First-principles data

| formula | symmetry | system | functional | remark | result |
|---|---|---|---|---|---|
| SiH3F/CoSi2(111) (Si-terminated) | - | - | rev-vdW-DF2 | - | F–Si bond distance in the adsorbate 1.61 Å; Si–H bond distance in the adsorbate 1.49 Å |
| t-phase HfO2 (P42/nmc) with 12.5% B (cation-site basis) and 3.12% compensating O vacancies (O-site basis) | - | stress-free, one quasi-random Hf28B4O62 cell | HSE06 on r²SCAN+rVV10 geometries | not checked against measurements; the tetragonal cell is distorted, and is tetragonal only on average | HOMO offset relative to the polar orthorhombic Pca2_1 phase, with levels aligned at the anions -0.04 eV; anion-aligned conduction band edge, with the polar Pca21 phase's conduction band edge as zero -0.51 eV |
| amorphous InGaZnO4 of low density (5.53 g/cm³) | - | Zn atom (bonded to 4 O; 3.12 Å from the defect) at an O vacancy (charge 0; the missing O was bonded to 2 In and 2 Zn; nearest metals In at 1.6 Å, In at 1.9 Å, Zn at 2.4 Å, Zn at 3.1 Å and Ga at 3.6 Å) | r2SCAN | such values missed their lab check; a learned potential made the glass; the sign means little, as η is near 1 | nuclear quadrupole coupling constant C_Q of ⁶⁷Zn -25.4 MHz; electric-field-gradient (EFG) asymmetry η 0.94 |
| elemental ruthenium (Ru) | P63/mmc, hexagonal | jump of one solute Ir atom into a neighboring Ru vacancy, 2.7 Å jump with fractional vector 1, 1, 0 | r²SCAN + a wind-force scattering model | this method missed its lab check; its sign is often wrong in transition metals | electron-wind coefficient K = Z*_wind ρ for current along the jump (negative for a push along the electron flow) 47 μΩ-cm |
| Si on S's site in free-standing monolayer 2H-MoS2 | - | - | r²SCAN+rVV10 | a lower bound, as the guest's own compounds aren't counted; not checked against measurements | energy of formation when neutral, molybdenum-rich, taking silicon from its diamond-structure crystal 2.37 eV; energy of formation when neutral, sulfur-rich, taking silicon from its diamond-structure crystal 3.76 eV |
| a-InZnO (In:Zn = 1:3) | - | O atom (bonded to 1 In and 3 Zn; 2.71 Å from the defect) at an O vacancy holding two H (charge 0; as two H on metals; the missing O was bonded to 2 In and 2 Zn; nearest metals Zn at 1.9 Å, Zn at 2.3 Å, In at 2.4 Å, In at 2.6 Å and Zn at 2.7 Å) | LAK on r²SCAN geometries | such values missed their lab check; a learned potential made the glass; includes a lasting rearrangement of the glass | ¹⁷O quadrupole coupling constant (C_Q) 1.84 MHz |
| hydroxylated (-111) surface of monoclinic ZrO2 with 4.5 bridging OH groups per nm² | - | surface O atom (bonded to H and Zr, and to Cl of the adsorbate; 0.8 Å above the adsorbate-free surface's top heavy atom) beside reacted ClF3 (split into ClF (on O) and 2 × F (on Zr)), coverage 0.75 per nm² | PBEsol ΔSCF on r²SCAN+rVV10 geometries | its lab check passed, but had no case like this; other products may be lower; less sure, as electrons probably drifted into a level that the hole pulls down | O 1s BE (vs. E_vac of the adsorbate-free surface, one-point calibration to experiment) 538.30 eV; O 1s chemical shift referenced to the substrate's own O 1s line 3.47 eV |
| substrate-free Hf0.5Zr0.5O2 film with a thickness of 8 cation layers, cut parallel to the (101) plane of the polar Pca21 crystal | - | polar axis c, Hf and Zr in alternate planes, at -3% biaxial strain, with 1 × (OH⁻ added on the positive face and H⁺ added on the negative face) per 35 Å² cell | PBEsol on r²SCAN+rVV10 geometries | not checked against measurements | γ_surf (mean of both faces, relative to the equally strained crystal and free H2O at 0 K) 1.1 J/m2; energy relative to the bulk monoclinic (P21/c) phase without strain and free H2O at 0 K 411.9 meV per cation; energy of the equally strained parent crystal relative to the unstrained bulk monoclinic (P21/c) phase 124.4 meV per cation |
| solid phase of Co(SiF3)(CO)4 | - | molecular crystal, space group Cmce, 4 formula units per primitive cell | PBE0-D4//rev-vdW-DF2 | the same calculation in rev-vdW-DF2 missed its lab check on differences between like compounds | electronic sublimation energy (no vibrational corrections) 70.8 kJ mol⁻¹; subl. enthalpy (298 K) 66.0 kJ mol⁻¹; van der Waals (D4) contribution to the static-lattice sublimation energy 68.5 kJ mol⁻¹ |
| gas-phase oxidative addition Ir(C2H4)Cp + Si2H6 → Ir(C2H4)(SiH3)2Cp | - | - | PW6B95-D3(BJ)//ωB97X-D3(BJ) | the same calculation in ωB97M-V missed its lab check on transition metals' reaction enthalpies | heat of reaction ΔH at 298 K -280.1 kJ mol⁻¹ |
| perovskite SrTiO3 with 3 Ba for Sr in 4 formula units | - | lowest arrangement found, (001) film at -1% biaxial strain, space group Pm | PBEsol | not checked against measurements; functionals give different space groups; for one orientation of the dopants | strain energy referenced to the fully relaxed, stress-free cell 5.7 meV per formula unit; average biaxial stress (+ tensile, − compressive) -1.5 GPa |
| gas-phase reaction Te(iBu)2 → Te(iBu) + iBu | - | - | a collision-limit estimate on r²SCAN-D4//PBE0-D3(BJ) | not checked against measurements | common logarithm of an upper bound on the high-pressure-limit rate constant in s⁻¹ at 200 °C -1.5; common logarithm of an upper bound on the high-pressure-limit rate constant in s⁻¹ at 300 °C 2.3; common logarithm of an upper bound on the high-pressure-limit rate constant in s⁻¹ at 400 °C 5.0 |
| hydroxylated anatase TiO2(001) surface (4.7 terminal OH/nm²) | - | Cl atom (in Cl3Hf; bonded to Hf; Cl-Hf 2.34 Å) of the adsorbed product of the step O-H* + HfCl4 → O-HfCl3* + HCl, coverage 0.78 per nm² | r²SCAN on r²SCAN+rVV10 geometries | the real surface's full reconstruction is left out; the product may have lower forms | atoms-in-molecules (AIM) charge on Cl in the ground state -0.61 e; final-state Bader charge of Cl, including the core-hole charge 0.11 e; increase in the adsorbate's Bader electron population with the core hole (an overestimate of the charge transfer) 0.16 |
| gas-phase ligand exchange between WF6 and Al(CH3)2Cl to form WClF5 and Al(CH3)2F | - | - | ωB97X-D3(BJ) | - | relative entropy ΔS of the singlet TS in step 1 of 2 at 298 K and 1 bar (separated reactants as zero) -163.8 J/(mol K); ZPE(TS) − ΣZPE(separated reactants) for step 1 of 2 on the singlet path 4.2 kJ mol⁻¹ |
| gas-phase dissociative electron attachment e⁻ + B(NHMe)3 → B(NHMe)2⁻ + NHMe | - | - | ωB97M-V//ωB97X-D3(BJ) | not checked against measurements | 0 K thermochemical limit for the reaction 4.97 eV |
| dipolar dissociation (DD) channel e⁻ + SiH2(NH2) → [NH2]⁻ + [SiH2]⁺ + e⁻ (gas phase) | - | - | PBE0-D3(BJ)//ωB97X-D3(BJ) | not checked against measurements | 0 K thermochemical limit for the reaction 11.96 eV |
| entrance-channel complex of the protolysis TiCl4(g) + HN(CH3)2(g) → Ti(N(CH3)2)Cl3(g) + HCl(g) | - | singlet | PW6B95-D3(BJ)//ωB97X-D3(BJ) | not checked against measurements | ΔH_298 with respect to the isolated reactants -78.9 kJ mol⁻¹ |
| tetragonal (P42/nmc) Hf0.25Zr0.75O2 doped with 3.12 at.% Ge (cation basis) | - | stress-free, one quasi-random Zr24Hf7GeO64 cell | r2SCAN | the same calculation in r2SCAN+rVV10 missed its lab check | average clamped static dielectric constant 55.7; lowest eigenvalue of the clamped static dielectric tensor 18.4; second-largest principal static permittivity at constant strain 73.5; largest principal static dielectric constant at fixed strain 75.0 |
| clean Pt(111) surface | - | tetrakis(dimethylamido)hafnium adsorbed on a full inhibitor layer of acetylacetone (enol) (bound by Hacac → C5H7O2* + ½ H2; 2.4 per nm²), 1.67 nm² cell | transition-state theory on r²SCAN+rVV10 | not checked against measurements; with estimated vibrations | log10 of the molecular desorption rate constant in s⁻¹ at 150 °C 12.3 |
| a-HfO2 (6.7 OH/nm²) | - | reaction C6H11O* + H2 → C6H12O + H* at a full inhibitor layer of 3-hexyne (bound by hexyne + H* → C6H11*; 2.5 per nm²), 1.19 nm² cell | r²SCAN+rVV10 | this method missed its lab check on layers' densities and losses; a lower path may exist; one patch of a glass that a learned potential made; the reference surface relaxed to a lower form | apparent activation energy relative to the separated reactants 1.52 eV |
| uncharged aqueous species [Ti(C6H6NO6)(OH)(H2O)] | - | distorted octahedral, singlet, ligand bound by 1 amine N and 3 carboxyl O; ligand, in any protonation state: nitrilotriacetate | B3LYP-D4/C-PCM with no outer waters | - | O–H bond length for the most positively charged H 0.972 Å; ZPE correction 445.2 kJ mol⁻¹; CN(Ti) 6 |
| bare W(110) | - | reaction OctPO3H2 → C8H18O3P* + H* (by C-H scission; OctPO3H2 = octylphosphonic acid), 1.48 nm² cell | RPBE//r²SCAN+rVV10 | r2SCAN+rVV10 missed its lab check on barriers; crowded by its periodic images | barrier height measured from the adsorbed state 0.99 eV; apparent activation energy relative to the separated reactants 0.88 eV |
| Mo | Im-3m | Ar on Mo's site | LAK + defect scattering theory | - | residual resistivity per atomic percent in the dilute limit 10.4 μΩ cm per at.% |
| a-InGaO (In:Ga = 3:1) | - | In atom (bonded to 6 O; 3.26 Å from the defect) at an O vacancy holding two H (charge +2; as one H on metal and a hydroxyl; the missing O was bonded to 2 In and 2 Ga; nearest metals Ga at 2.0 Å, In at 2.2 Å, Ga at 2.2 Å, In at 2.7 Å and Ga at 3.4 Å) | r2SCAN | such values missed their lab check, which had only other elements; a learned potential made the glass; the sign means little, as η is near 1 | nuclear quadrupole interaction constant C_Q(¹¹⁵In) -107 MHz; electric-field-gradient (EFG) asymmetry η 0.92 |